First-principles data

Formula  Space group  Method  Modulus of rigidity [GPa]  Young's modulus [GPa]  experimental value
B4Fe3MnPt  P4_2mc  r2SCAN  138  345  -
MgSiO3  C2/m  r2SCAN  93  229  MgSiO3 (Ca-poor pyroxene): shear modulus = 76 GPa; MgSiO3 (phase not stated): Young's modulus = 90 GPa (ceramic)
F5K3OSn  P2_1  r2SCAN  15  39  -
ZnMn4S5  I-4m2  r2SCAN  21  56  -
CeCu2O4  I4_1/a  r²SCAN+U  60  161  -
Sc2Cr3Ge4  Pnma  PBEsol  99  244  -
2H-tungsten sulfoselenide  -  r²SCAN+rVV10  41  99  -
Fe3H  P4/nmm  r2SCAN  63  168  -
Al6O18Sr7Zr  R-3  r2SCAN  82  208  -
H16N4O12P4  Cmce  r²SCAN+rVV10  10  28  -
Bi2InTe  P-3m1  r²SCAN+rVV10  12  32  -
CoGa4TaV4  P4/m  r2SCAN  78  198  -
CuMoNiO5  C2/c  r2SCAN  40  104  -
TiGeO4  Cmmm  r2SCAN  134  338  -
Heusler Co2SnZr  -  PBEsol  83  215  -
Sc2VN3  Immm  PBEsol  174  417  -
CuO3V  Im-3  r²SCAN+U  108  279  -
AlB8Zr3  P6/mmm  r2SCAN  200  465  -
OsTeTm4  Pnma  r2SCAN  32.5  83  -
Ba6Hf3TaMoTcO18  P4mm  r2SCAN  105  261  -
Bi4Co3Rh  P-3m1  r²SCAN+rVV10  43  111  -
CoNb2N3  P63/mcm  r2SCAN  130  338  -
Be16MoPd15  Fm-3m  PBEsol  82.7  217  -
Al2CaNi  Cmcm  r2SCAN  47  112  -
Al3MoO10Si2  Pm  r2SCAN  80  206  -
Cd3InCr8AsSe3S12  Pm  r2SCAN  33  89  -
ZnTiN2  Pna21  r2SCAN  61  163  -
Fe3MnO12Y4  Pc  r2SCAN  84  219  -
V3(PO4)2  C2/m  r2SCAN  84  215  -
C3Co2FeLu3  P-4m2  r2SCAN  72  185  -
CoGeMn  P6_3mc  r2SCAN  61  158  -
Fe3Mn12NaNiO36W6  P1  r²SCAN+U  55  145  -